formula & system & theory & remark & result \\
\hline
monoclinic HfO2 (-111) surface after fluorination (18.3 × 10¹⁴ F atoms/cm²) & I atom (in HfI3; bonded to Hf; one of 3 alike) of reacted HfI4 (split into HfI3 (on F) and I (on Hf)), surface coverage 0.76 nm⁻² & r2SCAN+rVV10 & the surface is metastable, as it has a lower form; other products may be lower & d_I-Hf 2.69 Å; height h above the top non-H atom of the adsorbate-free slab 2.3 Å \\
TiN(111) with a mixed O/OH termination (O:OH = 2:1) filling all sites of the next N layer & I atom (bonded to Hf; accepting an H bond from O; one of 4 alike) of intact adsorbed HfI4, surface coverage 1.08 nm⁻² & r2SCAN+rVV10 & an idealized termination & d_I-Hf 2.83 Å; H···acceptor distance of the hydrogen bond accepted from O 2.39 Å; height h above the top non-H atom of the adsorbate-free slab 2.9 Å \\